Si substituting for P in In2Al2PAs3 (Pmm2) (1 in 4) was studied in GGA-PBEsol, where its calculated maximum bandgap in the neighbourhood of the Fermi energy equals 0.790 eV and its calculated gap between the highest occupied and lowest unoccupied levels equals 0.000 eV.
Within r2SCAN meta-GGA, B substituting for C in Si3CGe2 (C2221) (1 in 4) is found to have a lattice constant a of 5.178 angstrom, a b of 15.35 angstrom, a c-axis length of 5.157 angstrom, an average distance from the impurity site to the 4 nearest atoms of 2.026 angstrom and a relative change in volume per atom of 1.740 %.
Within N12, a bismuth substitutional on tellurium (site 2 of 2) in BaSrAg₂Te₂F₂ (No. 99) (on 1 of 8 sublattice sites) is found to have a calculated maximum bandgap in the neighbourhood of the Fermi energy of 0.972 eV and a calculated gap between the highest occupied and lowest unoccupied levels of 0.000 eV.
Within r2SCAN meta-GGA, the (100) face of Y₅SiSe₄ (No. 87) (13.6 Å slab) (remark: doubtful) is found to have an average DOS within approximately ±0.2 eV of the Fermi level of 0.476 states/eV per atom.